Computed values

SnPb₃STeSe₂ (Pmm2), uniaxial strain ∥ [100]: +2%
functional: PBEsol
remark: without LO-TO splitting
highest Γ-point phonon frequency: 177 cm⁻¹

Ba₂Sn₃O₈ (C2/m), -1.5% (001) biaxial strain
functional: rigid-ion Morse (force field)
remark: without LO-TO splitting
highest Γ-point phonon frequency: 747 cm⁻¹

ZrHfZn (I4mm)
functional: r2SCAN
remark: without LO-TO splitting
highest Γ-point phonon frequency: 191 cm⁻¹

YScCu₂Ga₂ (P3̄m1), 9 GPa
functional: HSEsol
remark: without LO-TO splitting
highest Γ-point phonon frequency: 274 cm⁻¹

Sc₂ZnO₄ (R3m), 4 GPa
functional: r2SCAN
remark: without LO-TO splitting
highest Γ-point phonon frequency: 685 cm⁻¹

TiAl3-type VPd₃
functional: MEAM (force field)
remark: without LO-TO splitting
highest Γ-point phonon frequency: 268 cm⁻¹

Mg₇S₂Se₃Te₂ (R3m), -1% (0001) biaxial strain
functional: PBEsol
remark: without LO-TO splitting
highest Γ-point phonon frequency: 385 cm⁻¹

Pt₂Cu₂Al (I4/mmm)
functional: PBEsol
remark: without LO-TO splitting
highest Γ-point phonon frequency: 355 cm⁻¹

hafnium molybdate (HfMo₂O₈) (P3̄m1), -1.2% (0001) biaxial strain
functional: vdW-DF2
remark: without LO-TO splitting
highest Γ-point phonon frequency: 969 cm⁻¹

BaSbAsO₆ (P312), 8 GPa
functional: SevenNet-l3i5+D3(BJ) (machine-learned potential)
remark: without LO-TO splitting
highest Γ-point phonon frequency: 722 cm⁻¹

c-trizirconium tetranitride, +2% equibiaxial strain in (001), other strain components zero
functional: Hartree-Fock
remark: without LO-TO splitting
highest Γ-point phonon frequency: 766 cm⁻¹

Ta₂Co (I4/mcm)
functional: HSE06
remark: without LO-TO splitting
highest Γ-point phonon frequency: 327 cm⁻¹

Zr4CN (Cmmm), +2% biaxial strain in the (010) plane, other dimensions held
functional: HSEsol
remark: without LO-TO splitting
highest Γ-point phonon frequency: 601 cm⁻¹

InAuSn (F4̄3m)
functional: PET-OMat-S (machine-learned potential)
remark: without LO-TO splitting
highest Γ-point phonon frequency: 104 cm⁻¹

ordered Rb₂Sr₂As₀.₅P₀.₅Bi (I4mm)
functional: PBEsol
remark: without LO-TO splitting
highest Γ-point phonon frequency: 188 cm⁻¹

CoNi₂ (I4/mmm), -1% (001) biaxial strain
functional: EAM (force field)
remark: without LO-TO splitting
highest Γ-point phonon frequency: 264 cm⁻¹